When Se1 Sr2 Te1 (space group R3m, no. 160) is calculated with r2SCAN meta-GGA, the mean atomic volume is 34.5 Å^3/atom.
We ran DFT (PBEsol) on Be2PbS3 (space group P-3m1) and found that its mean atomic volume is 15.9 Å^3/atom.